Q: What does DFT-r2SCAN give for LaLu<sub>3</sub>N<sub>2</sub>Se<sub>2</sub>F<sub>2</sub> in Cm (+1% biaxial strain parallel to (010))?
A: The longest N–neighbour distance in the first coordination sphere is 2.362 angstrom and the strain perpendicular to the (010) plane is -0.523 %.

Q: What does N12 give for ThSe2Cl2 in C2/m (+1.5% biaxial strain in the (001) plane)?
A: The calculated bandgap energy is 1.1 eV.

Task: estimate the DFT-r2SCAN result for ScAg3As2O8 in C2/m (remark: without LO-TO splitting).
Answer: ω<sub>max</sub>(Γ) 855 cm⁻¹

Q: What does DFT (LDA) give for LiLuPtSn in F-43m?
A: The C<sub>44</sub> is 90.08 GPa, the Poisson's ratio (Voigt–Reuss–Hill average) is 0.275, the aggregate compressional wave velocity V<sub>P</sub> is 4.135 km s⁻¹, the S-wave velocity of the polycrystalline material is 2.305 km s⁻¹ and the Debye temperature (elastic) is 296.2 K.

Task: estimate the DFT-PBEsol result for TaTi<sub>2</sub>N<sub>3</sub> in P6<sub>3</sub>mc.
Answer: E<sub>f</sub> -1.2 eV/atom

Q: What does DFT-r2SCAN give for Ga3AlAs2Sb2 in P3m1?
A: The B<sub>0</sub> is 61 GPa.

Q: What does DFT-PBEsol give for Hf<sub>2</sub>TiC<sub>2</sub> in R-3m?
A: The calculated bandgap energy is 0.0 eV.

Task: estimate the DFT-r2SCAN result for ScVB4 in Immm.
Answer: electron-phonon resistivity at 300 K 12 μΩ-cm